Ti4Al2ON (space group P-3m1, #164) | r2SCAN | CIELAB lightness L* 77 | colour parameter a* -2 | yellowness (b*) 1 | chroma in the CIE L*a*b* colour space 3
AgIn (space group P-6m2) | r2SCAN | CIELAB lightness L* 91 | colour parameter a* 1 | yellowness (b*) -2 | chroma in the CIE L*a*b* colour space 2
TaWAl6 (space group P4/mmm, #123) | r2SCAN | CIELAB lightness L* 76 | colour parameter a* 3 | yellowness (b*) -4 | chroma in the CIE L*a*b* colour space 6
CoNi3 (space group I4/mmm, #139) | r2SCAN | CIELAB lightness L* 86 | colour parameter a* 0.00 | yellowness (b*) 0.00 | chroma in the CIE L*a*b* colour space 0.00
CaCo2AsP (space group I4mm, #107) | r2SCAN | CIELAB lightness L* 74 | colour parameter a* -2 | yellowness (b*) 11 | chroma in the CIE L*a*b* colour space 11
Ag2GaAl (space group C2/c, #15) | r2SCAN | CIELAB lightness L* 88 | colour parameter a* 0.00 | yellowness (b*) -1 | chroma in the CIE L*a*b* colour space 1
Mg3Ni2Cu (space group Cmmm) | r2SCAN | CIELAB lightness L* 80 | colour parameter a* 1 | yellowness (b*) -4 | chroma in the CIE L*a*b* colour space 4
FeCo2Ir (space group Fm-3m, #225) | r2SCAN | CIELAB lightness L* 81 | colour parameter a* 0.00 | yellowness (b*) 1 | chroma in the CIE L*a*b* colour space 1
Mg4Rh3Pd (space group I4/mmm, #139) | r2SCAN | CIELAB lightness L* 81 | colour parameter a* 0.00 | yellowness (b*) 5 | chroma in the CIE L*a*b* colour space 5
BaNbV2O8 (space group P-3m1, #164) | r²SCAN+U | CIELAB lightness L* 39 | colour parameter a* -1 | yellowness (b*) -6 | chroma in the CIE L*a*b* colour space 6
CaZnIn3 (space group I4mm, #107) | r2SCAN | CIELAB lightness L* 83 | colour parameter a* 1 | yellowness (b*) -7 | chroma in the CIE L*a*b* colour space 7
Ac2PuN4 (space group I4/mmm, #139) | r2SCAN | CIELAB lightness L* 59 | colour parameter a* -3 | yellowness (b*) -5 | chroma in the CIE L*a*b* colour space 6